Q: What does B2GP-PLYP-D3(BJ)//ωB97X-D3(BJ) give for the gas-phase ion-pair formation e⁻ + Si(OMe)3(dmp) → Si(OMe)2(dmp)⁺ + OCH3⁻ + e⁻ (dmp: 3-dimethylaminopropyl) (remark: not checked against measurements)?
A: The thermochemical threshold energy at 0 K is 7.13 eV.

Task: estimate the r2SCAN+rVV10 result for an individual Zn adatom on the (2×1) reconstruction of Si(100) with all dimer atoms singly H-terminated (remark: this method missed its lab check on metal adatoms).
Answer: adsorption energy from the free atom (negative if bound) -0.272 eV

Q: What does r2SCAN-D4//ωB97X-D3(BJ) give for the gas-phase adduct of Hf(OH)3F with H2O preceding protonolysis to Hf(OH)4 and HF (S = 0) (remark: not checked against measurements)?
A: The enthalpy at 298 K relative to the separated reactants is -60.5 kJ/mol.

Q: What does PBEsol on r2SCAN geometries give for dissolved Ga in Mo3Si (Pm-3n) (rich limits set by the pure elements or spontaneous vacancies, ignoring other compounds) (remark: not checked against measurements)?
A: The equilibrium activation energy of diffusion as an interstitial, from its most stable site (Mo-rich) is 8.14 eV and the equilibrium activation energy of diffusion as an interstitial, from its most stable site (Si-rich) is 6.66 eV.

Q: What does r2SCAN with HSE06 band edges give for the Nb(Pb) defect in orthorhombic perovskite lead zirconium oxide (Pbam) (Wyckoff position 4h, coordinated by 8 O at 2.73 Å on average)?
A: The zero phonon line (hole capture at charge +1) is 2.83 eV, the relaxation energy (hole capture at charge +1) is 0.99 eV, the mean phonon energy (hole capture at charge +1) is 62 meV, the lower bound on the Huang Rhys factor (hole capture at charge +1) is 15.9, the classical barrier to nonradiative capture (hole capture at charge +1) is 0.86 eV and the emission width at 300 K (hole capture at charge +1) is 0.64 eV.

Task: estimate the ωB97M-V//ωB97X-D3(BJ) result for gaseous MgCl(NEtMe) (name: chloro(ethylmethylamido)magnesium).
Answer: N 2p share of the orbital emptied by vertical ionization 76 %, H 1s share of the orbital emptied by vertical ionization 18 % and root-mean-square radius of the orbital emptied by vertical ionization 1.5 Å

Q: What does r2SCAN ΔSCF give for an added O atom (bonded to 4 Ti at 2.01 to 2.31 Å; 0.3 Å into the electrode from the electrode's outer plane) at O on N's site (0.3 Å into the electrode from the electrode's outer plane) in a stack of (010)-oriented monoclinic HfO2 between two (001)-oriented TiN electrodes with O added at an areal density of 7.5 nm⁻² (remark: atoms' shifts narrowly missed their lab check; one small model of the interface; the shift's zero is unsure by a few tenths of an eV; includes this model's interface dipole)?
A: The core-level O 1s binding-energy shift (relative to the mean line 3 to 5.5 Å from the metal in the monoclinic HfO2(010) without the defect) is -0.45 eV.

Q: What does ωB97M-V//ωB97X-D3(BJ) give for gaseous W(OH)Br4?
A: The ground-state spin multiplicity is 2.

Task: estimate the G0W0@ωB97X-D3(BJ)//ωB97X-D3(BJ) result for gaseous SbCl2(NMe2) (name: dichloro(dimethylamido)antimony) (remark: not checked against measurements).
Answer: binding energy of occupied level 2 (counted from the highest, with levels of like energy grouped) 10.2 eV, binding energy of occupied level 3 (counted from the highest, with levels of like energy grouped) 11.2 eV, binding energy of occupied level 4 (counted from the highest, with levels of like energy grouped) 11.7 eV, binding energy of occupied level 5 (counted from the highest, with levels of like energy grouped) 12.3 eV, binding energy of occupied level 6 (counted from the highest, with levels of like energy grouped) 13.0 eV and binding energy of occupied level 7 (counted from the highest, with levels of like energy grouped) 13.4 eV

Q: What does HSE06 ΔSCF on r2SCAN+rVV10 geometries give for an N atom (in C2H10N3Si; bonded to 2 C and Si) of the adsorbed product of the step N-SiH(NMe2)2* + N2H4 → N-SiH(NMe2)(NHNH2)* + HNMe2 (earlier: SiH(NMe2)3 binds at N-H and loses NMe2 as HNMe2) on β-Si3N4(0001) surface with 6.0 NH2 and 6.0 NH groups per nm² (adsorbed at a surface density of 0.67 × 10¹⁴ per cm²) (remark: its lab check passed, but had no case like this; the product may have lower forms)?
A: The core-level N 1s binding energy (from the vacuum level of the adsorbate-free surface, calibrated to one measured line) is 402.78 eV and the core-level N 1s binding-energy shift (relative to the substrate's own line) is 2.34 eV.

Task: estimate the rev-vdW-DF2 result for Al(C2H5)2 on Al-terminated Ni2Al3(10-11).
Answer: shortest bond from adsorbate Al to surface Al 2.65 Å, shortest bond from adsorbate C to surface Al 2.26 Å, longest Al-C bond length within the adsorbate 2.16 Å and C-C bond length within the adsorbate 1.53 Å

Task: estimate the DFT (r2SCAN) result for a Zn atom (bonded to 4 O at 1.91 to 2.04 Å) (the higher in coupling of 2 such) in amorphous In-Zn mixed oxide with a molar In-to-Zn ratio of 1:5 (undefected host, quenched structure no. 4) (remark: such values missed their lab check; a learned potential made the glass).
Answer: quadrupole coupling C_Q of ⁶⁷Zn 23.5 MHz and field-gradient asymmetry η 0.33

Q: What does r2SCAN+rVV10//rev-vdW-DF2 give for Ir(acac)(CO)2* → Ir(CO)2* + acac* on Ir(211)/NH (7.7 NH per nm²) (1.82 nm² cell, acac: acetylacetonate) (remark: the same calculation in rev-vdW-DF2 missed its lab check on clean surfaces' barriers; it may split as it lands)?
A: The activation barrier from the adsorbed reactant is 0.38 eV.

Q: What does RPBE + transition-state theory with a kT/h prefactor give for a near-interface dangling-bond defect on a Si atom bonded to three C atoms, in SiO2 on the polar (0001)/(000-1) surfaces of 4H-SiC (0.8 Å into the 4H-SiC from interface 1, the Si face, (0001), of 4H-SiC against SiO2, total charge 0, reaction: Si-F + H2O → Si-OH + HF) (remark: one path at one site in one model; not checked against measurements)?
A: The log10 of the zero-point-corrected forward rate per second (at 125 °C) is -18.5, the log10 of the zero-point-corrected forward rate per second (at 400 °C) is -5.4, the log10 of the zero-point-corrected reverse rate per second (at 125 °C) is -14.5 and the log10 of the zero-point-corrected reverse rate per second (at 400 °C) is -3.1.

Task: estimate the HSE06 on r2SCAN geometries result for an O atom (bonded to 4 In at 2.13 to 2.24 Å) in amorphous In-Ga oxide (In:Ga = 2:1) (defect-free, quenched sample 7) (remark: such values missed their lab check; a learned potential made the glass).
Answer: quadrupole coupling C_Q of ¹⁷O -1.15 MHz

Q: What does RPBE give for hafnium monocarbide (Fm-3m) (stretched along [110], otherwise unconstrained) (remark: past the first instability in r2SCAN)?
A: The true tensile stress (at 32.5% tensile strain) is 52.2 GPa and the true tensile stress (at 35% tensile strain) is 51.0 GPa.

Task: estimate the ωB97X-D3(BJ) result for gaseous NbCl4(OiPr) (name: tetrachloro(isopropoxo)niobium).
Answer: Hirshfeld charge on the Nb atom 0.78 e, least positive Hirshfeld charge on one Cl atom -0.24 e, most positive Hirshfeld charge on one Cl atom -0.16 e and Hirshfeld charge on the isopropoxo ligand -0.03 e

Task: estimate the r2SCAN+rVV10 result for polar o-HfO2 co-doped on the cation sublattice with Al (6.25%) and Ta (6.25%) (ε_xx = ε_yy = -2% referred to the polar phase's (001) plane, this phase's own lowest-energy orientation, one SQS realization, Hf28Al2Ta2O64).
Answer: mean Bader charge of Al 2.60 e, mean Bader charge of Hf 2.73 e, mean Bader charge of Ta 3.04 e and mean Bader charge of O -1.37 e

Task: estimate the rev-vdW-DF2 result for a bilayer of α-In2Se3-type Al2Te3 (fourfold side down) on α-In2Se3-type Al2Te3 (fourfold side up) in AcBbA AbBcA stacking (sites labeled bottom to top, uppercase for anions and lowercase for cations) (remark: not checked against measurements; sensitive to the choice of valence shells).
Answer: energy relative to AcBbA BcCaB stacking 87.68 meV per unit cell and interlayer spacing between the facing atomic planes 4.230 Å

Task: estimate the DFT (r2SCAN) result for Cr on Al's site in rhombohedral LaAlO3 (R-3c) (in its lowest form at each charge) (remark: not checked against measurements).
Answer: transition level above valence band (+2/+1) 0.29 eV

Q: What does ωB97X-D3(BJ) give for the gas-phase oxygen transfer PtCl2(CO)2 + N2O → PtOCl2(CO)2 + N2?
A: The activation entropy at 298 K and 1 bar (from separated reactants, triplet path) is -119.4 J/(mol K) and the zero-point contribution to the activation enthalpy (from separated reactants, triplet path) is -10.4 kJ/mol.

Task: estimate the HSE06 ΔSCF on r2SCAN+rVV10 geometries result for a surface O atom (bonded to H and 2 Al, and to Zr of the adsorbate; donating an H bond to O; 1.2 Å below the adsorbate-free surface's top heavy atom) beside intact adsorbed Zr(NEtMe)4 on amorphous Al2O3 surface at a coverage of 7.2 OH per nm² (adsorbed at a surface density of 0.45 × 10¹⁴ per cm²) (remark: its lab check passed, but had no case like this; one small patch, and a learned potential made the glass; the surface is metastable, as it has a lower form; at best metastable, as a reacted form is lower; a bond of the surface opens).
Answer: core-level O 1s binding energy (from the vacuum level of the adsorbate-free surface, calibrated to one measured line) 537.23 eV and core-level O 1s binding-energy shift (relative to the substrate's own line) 1.24 eV

Q: What does TASK give for O_i near the interfaces of Hf0.5Zr0.5O2 with a SiO2 interlayer on Si(001) (1.9 Å into the amorphous Hf0.5Zr0.5O2 from interface 3, the second interface of SiO2 with Hf0.5Zr0.5O2, bonded to 1 Hf + 1 O + 1 Zr at charge 0, bonded to 1 Hf + 1 Zr at charge -2) (remark: one site in one model; one charge is only metastable; includes a wider rearrangement of the stack; the defect moves or rebonds away from this site; not converged with the cell's size; its depth differs with its charge; the same calculation in HSE06 missed its lab check)?
A: The transition level above valence band of Si (0/-2) is -1.97 eV.

Task: estimate the DFT (r2SCAN) result for Al-doped ZnSe (F-43m, 3.4×10²⁰ cm⁻³, 1.56% of Zn sites substituted) (without spin-orbit coupling, periodic arrangement of neutral dopant atoms, undoped bulk r2SCAN cell dimensions) (remark: the same calculation in HSE06 missed its lab check).
Answer: computed change in the band gap (undoped host with as many electrons in jellium) -0.008 eV, rise of the absorption edge (undoped host with as many electrons in jellium) 0.947 eV, optical effective mass (undoped host with as many electrons in jellium) 0.300 m_e and unscreened plasma energy (undoped host with as many electrons in jellium) 1.26 eV